| Formula | Symmetry | expt. | Theory | Result |
|---|---|---|---|---|
| CaMg3Ta2N6 (calcium magnesium tantalum nitride) | C2/m | - | r2SCAN shifted to the HSE06 gap | RI (long-wavelength limit) 2.65; high-frequency dielectric constant 7.02; index of refraction at 589 nm 2.89; long-wavelength birefringence 0.244; refractive-index anisotropy at 589 nm 0.377; energy at which direct absorption first reaches 1 per micrometre 2.45 eV |
| Cs3HoF6 | C2/m | - | r2SCAN shifted to the HSE06 gap | RI (long-wavelength limit) 1.48; high-frequency dielectric constant 2.18; index of refraction at 589 nm 1.48; long-wavelength birefringence 0.001; refractive-index anisotropy at 589 nm 0.001; Abbe coefficient 84 |
| ordered PtSe0.25S0.75 | P-4m2 | - | r2SCAN shifted to the HSE06 gap | RI (long-wavelength limit) 3.32; high-frequency dielectric constant 11.0; index of refraction at 589 nm 3.86; long-wavelength birefringence 0.569; refractive-index anisotropy at 589 nm 1.016; energy at which direct absorption first reaches 1 per micrometre 1.99 eV |
| Rb3TaTeSe3 | R3m | - | r2SCAN+rVV10 shifted to the HSE06 gap | RI (long-wavelength limit) 2.15; high-frequency dielectric constant 4.62; index of refraction at 589 nm 2.33; long-wavelength birefringence 0.021; refractive-index anisotropy at 589 nm 0.047; Abbe coefficient 7.0 |
| K4CePu3S8 | R-3m | - | r2SCAN+rVV10 shifted to the HSE06 gap | RI (long-wavelength limit) 2.15; high-frequency dielectric constant 4.62; index of refraction at 589 nm 2.28; long-wavelength birefringence 0.234; refractive-index anisotropy at 589 nm 0.344; energy at which direct absorption first reaches 1 per micrometre 2.37 eV |
| Cs2CaZnAs2 (cesium calcium zinc arsenide) | Ibam | - | r2SCAN+rVV10 shifted to the HSE06 gap | RI (long-wavelength limit) 2.64; high-frequency dielectric constant 6.99; index of refraction at 589 nm 3.12; long-wavelength birefringence 0.152; refractive-index anisotropy at 589 nm 0.287; energy at which direct absorption first reaches 1 per micrometre 2.23 eV |
| BaLa2TiN4 (barium lanthanum titanium nitride) | Cmcm | - | r2SCAN shifted to the HSE06 gap | RI (long-wavelength limit) 2.61; high-frequency dielectric constant 6.79; index of refraction at 589 nm 2.91; long-wavelength birefringence 0.069; refractive-index anisotropy at 589 nm 0.065; energy at which direct absorption first reaches 1 per micrometre 2.17 eV |
| spinel CdCr2Se4 | Fd-3m | refractive index 3.02 (spinel, 298 K), electronic permittivity 11.3 (spinel, 80 K) | r2SCAN shifted to the HSE06 gap | RI (long-wavelength limit) 2.97; high-frequency dielectric constant 8.84; index of refraction at 589 nm 3.79; energy at which direct absorption first reaches 1 per micrometre 1.96 eV; calculated optical absorption onset relative to Eg 0.70 eV; energy at which direct absorption first reaches 10 per micrometre 2.22 eV |
| Rb2NpO2Br4 | C2/m | - | r2SCAN+rVV10 shifted to the HSE06 gap | RI (long-wavelength limit) 1.80; high-frequency dielectric constant 3.24; index of refraction at 589 nm 1.86; long-wavelength birefringence 0.107; refractive-index anisotropy at 589 nm 0.168; energy at which direct absorption first reaches 1 per micrometre 3.09 eV |
| Rb2AmCl6 | I4/m | - | r2SCAN+rVV10 shifted to the HSE06 gap | RI (long-wavelength limit) 1.84; high-frequency dielectric constant 3.38; index of refraction at 589 nm 1.77; long-wavelength birefringence 0.058; refractive-index anisotropy at 589 nm 0.300; energy at which direct absorption first reaches 1 per micrometre 1.87 eV |
| Mg6MnFeO8 (magnesium manganese iron oxide) | P4/mmm | - | r2SCAN+U shifted to the HSE06 gap | RI (long-wavelength limit) 1.84; high-frequency dielectric constant 3.38; index of refraction at 589 nm 1.87; long-wavelength birefringence 0.009; refractive-index anisotropy at 589 nm 0.012; Abbe coefficient 36 |
| Ce4NpO10 | I4/mmm | - | r2SCAN shifted to the HSE06 gap | RI (long-wavelength limit) 2.39; high-frequency dielectric constant 5.73; index of refraction at 589 nm 2.72; long-wavelength birefringence 0.043; refractive-index anisotropy at 589 nm 0.219; energy at which direct absorption first reaches 1 per micrometre 2.06 eV |
| FrMnHP3O10 | C2 | - | r2SCAN+U shifted to the HSE06 gap | RI (long-wavelength limit) 1.62; high-frequency dielectric constant 2.62; index of refraction at 589 nm 1.64; long-wavelength birefringence 0.094; refractive-index anisotropy at 589 nm 0.118; Abbe coefficient 26 |
| K2Co(HPO3)2·2H2O | C2/m | - | r2SCAN+U shifted to the HSE06 gap | RI (long-wavelength limit) 1.56; high-frequency dielectric constant 2.45; index of refraction at 589 nm 1.58; long-wavelength birefringence 0.037; refractive-index anisotropy at 589 nm 0.038; Abbe coefficient 64 |
| CaGa2P2 (calcium gallium phosphide) | R-3m | - | r2SCAN shifted to the HSE06 gap | RI (long-wavelength limit) 3.20; high-frequency dielectric constant 10.3; index of refraction at 589 nm 3.77; long-wavelength birefringence 0.124; refractive-index anisotropy at 589 nm 0.403; energy at which direct absorption first reaches 1 per micrometre 1.73 eV |
| C6H4CdNO5P | P2_1/c | - | r2SCAN+rVV10 shifted to the HSE06 gap | RI (long-wavelength limit) 1.76; high-frequency dielectric constant 3.09; index of refraction at 589 nm 1.80; long-wavelength birefringence 0.198; refractive-index anisotropy at 589 nm 0.218; Abbe coefficient 28 |